DFT results

harmonic transition-state theory on rev-vdW-DF2 gives the dissociation step *CH3OH → *CH3 + *OH on O/Mo(110) with 10.7 O atoms per nm² already on the surface (supercell area of 1.12 nm²) (remark: this method missed its lab check on clean surfaces' barriers; the layer has a lower arrangement that the search missed) a 200 °C forward rate constant, log10(k/s⁻¹) of 0.7, a 300 °C forward rate constant, log10(k/s⁻¹) of 3.0, a 400 °C forward rate constant, log10(k/s⁻¹) of 4.6, a 300 °C reverse rate constant per site at unit coverages, log10(k/s⁻¹) of -9.0 and a log₁₀ of the reaction probability per gas-surface collision at 300 °C, without blocking by the layer of -5.0.
LAK ΔSCF on r²SCAN geometries predicts that an In atom (neighbours O at 2.07, 2.16, 2.18, 2.29, 2.30 and 2.33 Å; nearest metal In at 3.29 Å) in amorphous phase of In-Ga-Zn-O with 3:2:1 cation stoichiometry (melt-quench model no. 6, without defects) (remark: not checked against measurements; a learned potential made the glass) has an EB(In 3d) − ⟨EB(In 3d, defect-free film)⟩ of -0.09 eV.
HSE06 on r²SCAN geometries gives an O atom (bonded to 3 In; 2.97 Å from the defect) at an O vacancy (charge +2; the missing O was bonded to 3 In and 1 Zn; nearest metals In at 2.1 Å, In at 2.4 Å, In at 2.7 Å, Zn at 2.8 Å and Zn at 3.4 Å) in amorphous In-Ga-Zn oxide (In:Ga:Zn = 2:1:3) (remark: such values missed their lab check; a learned potential made the glass; includes a lasting rearrangement of the glass) a C_Q (e²qQ/h) of ¹⁷O of 5.00 MHz.
RPBE//r²SCAN+rVV10 gives the reaction SiH2(NEt2)2 → SiH2(NEt2)* + NEt2* (dissociative adsorption) on bare (0001) face of low quartz (SiO2) terminated by siloxane groups (cell area 1.44 nm²) (remark: not checked against measurements) a ΔE_ads of the pre-reaction complex (negative when bound) of 0.37 eV.